Computed values

According to LAK with a full core hole on r²SCAN geometries, an O atom (neighbours Ga at 1.88 Å (which has 4 O), Ga at 1.90 Å (4 O), Ga at 1.94 Å (4 O); 2.56 Å from the defect) at an O vacancy (charge 0; the missing O was bonded to 3 Ga; nearest metals Ga at 1.4 Å, Ga at 1.8 Å, Ga at 2.2 Å, Ga at 2.8 Å and Ga at 3.0 Å) in amorphous Ga2O3 (1 eV broadening, energy scale calibrated to ZnO's measured peak) (remark: not checked against measurements; a learned potential made the glass) has a peak cross-section of the O K-edge absorption (1st of 4 peaks) of 1.32 Mb, a peak cross-section of the O K-edge absorption (2nd of 4 peaks) of 0.74 Mb, a peak cross-section of the O K-edge absorption (3rd of 4 peaks) of 0.75 Mb and a peak cross-section of the O K-edge absorption (4th of 4 peaks) of 0.50 Mb.